DFT results

According to ωB97X-D3(BJ), gaseous SiF2ClI⁺ (doublet, cation of: chlorodifluoroiodosilane) has an angle subtended at Si by F and I of 104 deg.

At the ωB97X-D3(BJ) level, gaseous SiF2BrI (name: bromodifluoroiodosilane) shows an angle subtended at Si by F and I of 110 deg.

At the ωB97X-D3(BJ) level, gaseous SiF2ClI (name: chlorodifluoroiodosilane) shows an angle subtended at Si by F and I of 110 deg.

At the ωB97X-D3(BJ) level, gaseous SiF2BrI⁺ (doublet, cation of: bromodifluoroiodosilane) shows an angle subtended at Si by F and I of 111 deg.